Within PBE0-D3(BJ)//ωB97X-D3(BJ), the reaction AuCl(PF3)(g) + e⁻ → Au(PF3)⁺(g) + Cl(g) + 2e⁻ (remark: not checked against measurements) is found to have a thermochemical threshold at 0 K of 11.74 eV. Within PBEsol ΔSCF on r2SCAN+rVV10 geometries, an O atom (bonded to 3 Ru of the surface) of reacted O3 (split into O (on Ru) and O2 (on Ru)) on Ru(0001), with a quarter layer of O in hcp hollows (2×2) (coverage 0.99 per nm²) (remark: not checked against measurements; other products may be lower) is found to have an O 1s core-level shift vs. O-bonded O in gaseous O3 (adsorbate-free surface work function added to the binding energy) of -6.11 eV. Within DFT (PBEsol), anatase TiO2 with 2 Zr for Ti in 8 formula units (one quasi-random cell, stress-free, space group P-1, the ideal anatase cell's axes a ≤ b) (remark: the same calculation in r2SCAN+rVV10 missed its lab check) is found to have a soft phonon frequency for polarization along a of 110 cm^-1, a soft phonon frequency for polarization along b of 57 cm^-1, a frequency of the soft mode polarized along c of 296 cm^-1, a soft-mode share of the a-axis lattice permittivity of 0.56, a fraction of the b-axis ionic permittivity due to the soft mode of 0.12 and a soft-mode share of the c-axis lattice permittivity of 0.44. Within r2SCAN+rVV10, a shorted capacitor of polar (Pca21) Hf0.5Zr0.5O2 (001) on W(110) and under Mo(110) (8 cation planes thick, ordered alloy, bcc W and bcc Mo strained to fit the film, abrupt single-domain model, polarization counted from cubic fluorite, polarized toward the top interface, planes counted from the interface that the polarization points away from) (remark: not checked against measurements) is found to have an average atoms-in-molecules (AIM) charge per cation in cation layer 1 of 2.44 e, an average atoms-in-molecules (AIM) charge per cation in cation layer 2 of 2.67 e, an average atoms-in-molecules (AIM) charge per cation in cation layer 3 of 2.67 e, an average atoms-in-molecules (AIM) charge per cation in cation layer 4 of 2.67 e, an average atoms-in-molecules (AIM) charge per cation in cation layer 5 of 2.67 e and an average atoms-in-molecules (AIM) charge per cation in cation layer 6 of 2.67 e. Within transition-state theory on r2SCAN+rVV10, the reaction N-H* + SnCl4 → N-SnCl3* + HCl on amorphous Si3N4 with 4.3 NH2 and 4.3 NH per nm² (1.16 nm² cell, gas at 10 Pa) (remark: this method missed its lab check on sticking probabilities; its edge-sharing tetrahedra may be unusually reactive; one patch of a glass that a learned potential made; the saddle may be that of another motion; the slab has a lower form) is found to have a log10 of the site-normalized net reaction rate in s⁻¹ at 150 °C, with competing channels neglected of 3.5, a log10 of the site-normalized net reaction rate in s⁻¹ at 250 °C, with competing channels neglected of 4.1, a log10 of the site-normalized net reaction rate in s⁻¹ at 350 °C, with competing channels neglected of 4.1 and a log10 of the site-normalized net reaction rate in s⁻¹ at 450 °C, with competing channels neglected of 4.0. Within r2SCAN+rVV10, the perovskite polymorph of LaLuO3 ((001) film at -1% biaxial strain, space group P21/m) (remark: not checked against measurements) is found to have an effective number of neighbours coordinating lutetium of 6, a maximum atomic displacement of Lu relative to its ideal position of 0.00 angstrom and a maximum atomic displacement of O relative to its ideal position of 0.73 angstrom. Within DFT-LDA, perovskite BaTiO3 with 2 Nb substituting for Ti and 1 Ba vacancy per 8 formula units (lowest arrangement found, stress-free, space group Cm, pseudocubic axes a ≤ b ≤ c, single domain at 0 K and fixed strain) (remark: the same calculation in r2SCAN+rVV10 missed its lab check; the cell is polar, so this may be a frozen ferroelectric's response) is found to have a smallest principal component of the static permittivity tensor of 80.0, an intermediate principal static dielectric constant of 120 and a static dielectric constant κ along the highest-permittivity principal axis of 140. the process e⁻ + CuCl(C2H4) → CuCl⁻ + C2H4 (DEA, gas phase) was studied in r2SCAN-D4//ωB97X-D3(BJ) (remark: not checked against measurements), where its thermochemical threshold at 0 K equals 0.48 eV. Within RPBE//rev-vdW-DF2, Pt6Si5 in P2_1/m is found to have a formation energy per atom of -0.66 eV per atom. Within PBE0-D3(BJ), gaseous Cu(nacnac)(thf) (nacnac: N,N'-dimethyl-2,4-pentanediiminato, thf: tetrahydrofuran) is found to have a total dipole moment of 3.74 D, an energy of the highest-lying occupied molecular orbital of -4.62 eV, a calculated E_gap (HOMO-LUMO) of 4.29 eV, a zero-point vibrational correction of 819.1 kJ/mol, an entropy at 298 K and standard pressure of 581 J/(mol K) and an ω of the strongest IR band (harmonic) of 1538 cm^-1. The reaction Si-O + HF → Si-F + H-O of one molecule with one Si-O bond in Si4O5N2 glass (at one 1.65 Å bond picked for a low product, with the attacked Si bonded to 2 O and 2 N, and the leaving O to 2 Si at an angle of 91° to the bond) was studied in r2SCAN on r2SCAN+rVV10 geometries (remark: barely checked against measurements; a learned potential made the glass; probably about 0.2 eV too low, to judge by coupled cluster on molecules; the attacked bond doesn't fully break), where its energy of the transition state with respect to the separated reactants (free molecule and glass) equals 0.48 eV and its reaction barrier measured from the molecule's most stable state beside the bond equals 0.46 eV. Within HSE06//r2SCAN+rVV10, the removal of one surface atom as SiCl4(g) on HCl/Si(100) at a coverage of 6.8 HCl per nm², starting from the clean p(2×2) buckled-dimer surface (1.18 nm² cell) (remark: not checked against measurements; a rebuilt layer, which a real surface needn't reach; an upper bound) is found to have a ΔE_rem (minimum over sites found, any ligands supplied by the surface) of 2.23 eV.